First-principles data

Au1 Cu1 Ni1 Zn1 (#47) was studied in r²SCAN, where its shear modulus equals 63.3 GPa, its E-modulus equals 168 GPa, its ν equals 0.33, its volumetric mass density equals 12.2 g/cc, its bulk modulus equals 166 GPa and its universal elastic anisotropy index equals 0.76.
Within r²SCAN, Cs2LiNd(BO3)2 (Pbcm) is found to have a shear modulus of 27.9 GPa, an E-modulus of 72.1 GPa, a ν of 0.29, a volumetric mass density of 4.77 g/cc, a bulk modulus of 57.7 GPa and a universal elastic anisotropy index of 0.21.
ErCu3O2(SeO3)2Cl francisite was studied in r²SCAN, where its shear modulus equals 36.0 GPa, its E-modulus equals 96.2 GPa, its ν equals 0.34, its volumetric mass density equals 5.50 g/cc, its bulk modulus equals 97.0 GPa and its universal elastic anisotropy index equals 0.18.
Within r²SCAN, Ba4 Bi3 O10 (#139) is found to have a shear modulus of 55.1 GPa, an E-modulus of 141 GPa, a ν of 0.28, a volumetric mass density of 7.51 g/cc, a bulk modulus of 109 GPa and a universal elastic anisotropy index of 0.22.
Within r²SCAN, Ta6NbW5 (Immm) is found to have a shear modulus of 65.3 GPa, an E-modulus of 180 GPa, a ν of 0.38, a volumetric mass density of 17.1 g/cc, a bulk modulus of 244 GPa and a universal elastic anisotropy index of 0.13.
Within r²SCAN, Au1 Mn1 Zn1 (#189) is found to have a shear modulus of 38.3 GPa, an E-modulus of 103 GPa, a ν of 0.34, a volumetric mass density of 11 g/cc, a bulk modulus of 106 GPa and a universal elastic anisotropy index of 0.22.
Within r²SCAN, B6 O18 Sc1 Sr6 Y1 (#148) is found to have a shear modulus of 46.0 GPa, an E-modulus of 115 GPa, a ν of 0.25, a volumetric mass density of 4.19 g/cc, a bulk modulus of 77.3 GPa and a universal elastic anisotropy index of 0.26.
Within r²SCAN, In2 O4 Zn1 (#62) is found to have a shear modulus of 42.3 GPa, an E-modulus of 113 GPa, a ν of 0.34, a volumetric mass density of 6.62 g/cc, a bulk modulus of 110 GPa and a universal elastic anisotropy index of 2.3.
Within r²SCAN, Mg4 Pt2 Zn1 (#166) is found to have a shear modulus of 25.4 GPa, an E-modulus of 69.4 GPa, a ν of 0.37, a volumetric mass density of 7.45 g/cc, a bulk modulus of 86.0 GPa and a universal elastic anisotropy index of 1.6.
Cr2 Ge1 Ni1 O6 (#146) was studied in r²SCAN+U, where its shear modulus equals 118 GPa, its E-modulus equals 302 GPa, its ν equals 0.28, its volumetric mass density equals 5.68 g/cc, its bulk modulus equals 226 GPa and its universal elastic anisotropy index equals 0.04.
Bi1 Sc2 Se1 (#166) was studied in r²SCAN, where its shear modulus equals 44.5 GPa, its E-modulus equals 111 GPa, its ν equals 0.25, its volumetric mass density equals 6.66 g/cc, its bulk modulus equals 73.3 GPa and its universal elastic anisotropy index equals 0.78.
Within r²SCAN, Ge5 Ir3 Tb2 (#72) is found to have a shear modulus of 58.5 GPa, an E-modulus of 156 GPa, a ν of 0.33, a volumetric mass density of 11.6 g/cc, a bulk modulus of 153 GPa and a universal elastic anisotropy index of 0.34.
Within r²SCAN, Y3Mg3CuSi2 (P-62m) is found to have a shear modulus of 54.7 GPa, an E-modulus of 132 GPa, a ν of 0.20, a volumetric mass density of 3.99 g/cc, a bulk modulus of 73.5 GPa and a universal elastic anisotropy index of 0.59.
Ga5 Pd1 Pt1 Sr1 (#44) was studied in r²SCAN, where its shear modulus equals 39.4 GPa, its E-modulus equals 102 GPa, its ν equals 0.29, its volumetric mass density equals 8.13 g/cc, its bulk modulus equals 81.5 GPa and its universal elastic anisotropy index equals 0.17.
Rh5 Y1 (#191) was studied in r²SCAN, where its shear modulus equals 81.2 GPa, its E-modulus equals 214 GPa, its ν equals 0.32, its volumetric mass density equals 10 g/cc, its bulk modulus equals 197 GPa and its universal elastic anisotropy index equals 0.18.
Within r²SCAN, La1 P3 Zn3 (#176) is found to have a shear modulus of 31.8 GPa, an E-modulus of 81.5 GPa, a ν of 0.28, a volumetric mass density of 4.52 g/cc, a bulk modulus of 55.9 GPa and a universal elastic anisotropy index of 2.1.
B4 Nb1 Ni2 (#71) was studied in r²SCAN, where its shear modulus equals 145 GPa, its E-modulus equals 371 GPa, its ν equals 0.28, its volumetric mass density equals 6.99 g/cc, its bulk modulus equals 277 GPa and its universal elastic anisotropy index equals 0.58.
In3 P1 Te3 (#31) was studied in r²SCAN+rVV10, where its shear modulus equals 18.2 GPa, its E-modulus equals 46.5 GPa, its ν equals 0.28, its volumetric mass density equals 5.51 g/cc, its bulk modulus equals 34.5 GPa and its universal elastic anisotropy index equals 1.1.
Within r²SCAN, Ca1 Pd6 Si4 (#187) is found to have a shear modulus of 53.1 GPa, an E-modulus of 143 GPa, a ν of 0.35, a volumetric mass density of 7.79 g/cc, a bulk modulus of 161 GPa and a universal elastic anisotropy index of 0.29.
Within r²SCAN, Bi1 La8 Si5 (#82) is found to have a shear modulus of 29.0 GPa, an E-modulus of 73.4 GPa, a ν of 0.26, a volumetric mass density of 5.77 g/cc, a bulk modulus of 51.7 GPa and a universal elastic anisotropy index of 0.17.
Within r²SCAN, Al3 Hf2 Pt1 (#194) is found to have a shear modulus of 99.8 GPa, an E-modulus of 246 GPa, a ν of 0.23, a volumetric mass density of 10.4 g/cc, a bulk modulus of 154 GPa and a universal elastic anisotropy index of 0.02.
PdAg3 (Pm-3m) was studied in r²SCAN, where its shear modulus equals 33.3 GPa, its E-modulus equals 91.5 GPa, its ν equals 0.37, its volumetric mass density equals 10.8 g/cc, its bulk modulus equals 121 GPa and its universal elastic anisotropy index equals 1.4.
Within r²SCAN, NaAl5Ti2O12 (Pbam) is found to have a shear modulus of 98.9 GPa, an E-modulus of 250 GPa, a ν of 0.26, a volumetric mass density of 3.64 g/cc, a bulk modulus of 169 GPa and a universal elastic anisotropy index of 0.39. In experiments on it, the density is 3.6 g/cm³ (single crystal, X-ray density, Weissenberg X-ray diffraction).
Within r²SCAN+U, Ca5 Mn4 O9 (#8) is found to have a shear modulus of 68.7 GPa, an E-modulus of 176 GPa, a ν of 0.28, a volumetric mass density of 4.17 g/cc, a bulk modulus of 131 GPa and a universal elastic anisotropy index of 0.18.